First-principles data

Sc4Pd5Au [#12] | DFT (r2SCAN) | ratio of absorption cross-section to particle volume for a small sphere suspended in water at wavelengths of 400 to 700 nm 21 μm²/μm³ | ratio of absorption cross-section to particle volume for a small sphere suspended in water at wavelengths of 700 to 1350 nm 6.8 μm²/μm³
Ni8GeSi2 [#71] | DFT (r2SCAN) | ratio of absorption cross-section to particle volume for a small sphere suspended in water at wavelengths of 400 to 700 nm 23 μm²/μm³ | ratio of absorption cross-section to particle volume for a small sphere suspended in water at wavelengths of 700 to 1350 nm 4.0 μm²/μm³
V2SnC [#166] | DFT (r2SCAN) | ratio of absorption cross-section to particle volume for a small sphere suspended in water at wavelengths of 400 to 700 nm 14 μm²/μm³ | ratio of absorption cross-section to particle volume for a small sphere suspended in water at wavelengths of 700 to 1350 nm 5.1 μm²/μm³
Ti2NiPtCu2Al2 [#115] | DFT (r2SCAN) | ratio of absorption cross-section to particle volume for a small sphere suspended in water at wavelengths of 400 to 700 nm 13 μm²/μm³ | ratio of absorption cross-section to particle volume for a small sphere suspended in water at wavelengths of 700 to 1350 nm 4.9 μm²/μm³
Ca2RhPd3Sn4 [#115] | DFT (r2SCAN) | ratio of absorption cross-section to particle volume for a small sphere suspended in water at wavelengths of 400 to 700 nm 31 μm²/μm³ | ratio of absorption cross-section to particle volume for a small sphere suspended in water at wavelengths of 700 to 1350 nm 4.5 μm²/μm³
Ti4CuGaC2 [P-6m2] | DFT (r2SCAN) | ratio of absorption cross-section to particle volume for a small sphere suspended in water at wavelengths of 400 to 700 nm 13 μm²/μm³ | ratio of absorption cross-section to particle volume for a small sphere suspended in water at wavelengths of 700 to 1350 nm 6.6 μm²/μm³
Mg3Ga6Al [Immm] | DFT (r2SCAN) | ratio of absorption cross-section to particle volume for a small sphere suspended in water at wavelengths of 400 to 700 nm 5.8 μm²/μm³ | ratio of absorption cross-section to particle volume for a small sphere suspended in water at wavelengths of 700 to 1350 nm 1.9 μm²/μm³
La2Ru2Ge [C2/c] | DFT (r2SCAN) | ratio of absorption cross-section to particle volume for a small sphere suspended in water at wavelengths of 400 to 700 nm 11 μm²/μm³ | ratio of absorption cross-section to particle volume for a small sphere suspended in water at wavelengths of 700 to 1350 nm 3.6 μm²/μm³
Mo2IrB2 [P4/mbm] | DFT (r2SCAN) | ratio of absorption cross-section to particle volume for a small sphere suspended in water at wavelengths of 400 to 700 nm 7.8 μm²/μm³ | ratio of absorption cross-section to particle volume for a small sphere suspended in water at wavelengths of 700 to 1350 nm 3.5 μm²/μm³
Ba3Ag [#71] | DFT (r2SCAN) | ratio of absorption cross-section to particle volume for a small sphere suspended in water at wavelengths of 400 to 700 nm 35 μm²/μm³ | ratio of absorption cross-section to particle volume for a small sphere suspended in water at wavelengths of 700 to 1350 nm 10 μm²/μm³
MgTiIrCu [F-43m] | DFT (r2SCAN) | ratio of absorption cross-section to particle volume for a small sphere suspended in water at wavelengths of 400 to 700 nm 14 μm²/μm³ | ratio of absorption cross-section to particle volume for a small sphere suspended in water at wavelengths of 700 to 1350 nm 6.3 μm²/μm³
Sr2ZnSn3 [#25] | DFT (r2SCAN) | ratio of absorption cross-section to particle volume for a small sphere suspended in water at wavelengths of 400 to 700 nm 13 μm²/μm³ | ratio of absorption cross-section to particle volume for a small sphere suspended in water at wavelengths of 700 to 1350 nm 11 μm²/μm³
CaZn3Si [#74] | DFT (r2SCAN) | ratio of absorption cross-section to particle volume for a small sphere suspended in water at wavelengths of 400 to 700 nm 11 μm²/μm³ | ratio of absorption cross-section to particle volume for a small sphere suspended in water at wavelengths of 700 to 1350 nm 7.1 μm²/μm³
NiAs-type TiS | DFT (r2SCAN) | ratio of absorption cross-section to particle volume for a small sphere suspended in water at wavelengths of 400 to 700 nm 20 μm²/μm³ | ratio of absorption cross-section to particle volume for a small sphere suspended in water at wavelengths of 700 to 1350 nm 5.4 μm²/μm³
Sc4Ga2Al5 [P2/m] | DFT (r2SCAN) | ratio of absorption cross-section to particle volume for a small sphere suspended in water at wavelengths of 400 to 700 nm 14 μm²/μm³ | ratio of absorption cross-section to particle volume for a small sphere suspended in water at wavelengths of 700 to 1350 nm 6.4 μm²/μm³
YZn10Al2 [Fmmm] | DFT (r2SCAN) | ratio of absorption cross-section to particle volume for a small sphere suspended in water at wavelengths of 400 to 700 nm 7.0 μm²/μm³ | ratio of absorption cross-section to particle volume for a small sphere suspended in water at wavelengths of 700 to 1350 nm 2.6 μm²/μm³
FeNi2Zn [#47] | DFT (r2SCAN) | ratio of absorption cross-section to particle volume for a small sphere suspended in water at wavelengths of 400 to 700 nm 15 μm²/μm³ | ratio of absorption cross-section to particle volume for a small sphere suspended in water at wavelengths of 700 to 1350 nm 5.6 μm²/μm³
GaZr5S8 [#12] | DFT (r2SCAN) | ratio of absorption cross-section to particle volume for a small sphere suspended in water at wavelengths of 400 to 700 nm 14 μm²/μm³ | ratio of absorption cross-section to particle volume for a small sphere suspended in water at wavelengths of 700 to 1350 nm 14 μm²/μm³
Au4Bi [#74] | DFT (r2SCAN) | ratio of absorption cross-section to particle volume for a small sphere suspended in water at wavelengths of 400 to 700 nm 14 μm²/μm³ | ratio of absorption cross-section to particle volume for a small sphere suspended in water at wavelengths of 700 to 1350 nm 3.9 μm²/μm³
Hf3Zr2Sb2 [C2/m] | DFT (r2SCAN) | ratio of absorption cross-section to particle volume for a small sphere suspended in water at wavelengths of 400 to 700 nm 14 μm²/μm³ | ratio of absorption cross-section to particle volume for a small sphere suspended in water at wavelengths of 700 to 1350 nm 5.4 μm²/μm³
TaNb2Sn [#131] | DFT (r2SCAN) | ratio of absorption cross-section to particle volume for a small sphere suspended in water at wavelengths of 400 to 700 nm 11 μm²/μm³ | ratio of absorption cross-section to particle volume for a small sphere suspended in water at wavelengths of 700 to 1350 nm 4.6 μm²/μm³
La6AuSe5 [#12] | r2SCAN+rVV10 | ratio of absorption cross-section to particle volume for a small sphere suspended in water at wavelengths of 400 to 700 nm 28 μm²/μm³ | ratio of absorption cross-section to particle volume for a small sphere suspended in water at wavelengths of 700 to 1350 nm 11 μm²/μm³
LiNb4O6 [#47] | DFT (r2SCAN) | ratio of absorption cross-section to particle volume for a small sphere suspended in water at wavelengths of 400 to 700 nm 18 μm²/μm³ | ratio of absorption cross-section to particle volume for a small sphere suspended in water at wavelengths of 700 to 1350 nm 6.7 μm²/μm³
Ba2Ag4Zn3Al [#115] | DFT (r2SCAN) | ratio of absorption cross-section to particle volume for a small sphere suspended in water at wavelengths of 400 to 700 nm 23 μm²/μm³ | ratio of absorption cross-section to particle volume for a small sphere suspended in water at wavelengths of 700 to 1350 nm 4.1 μm²/μm³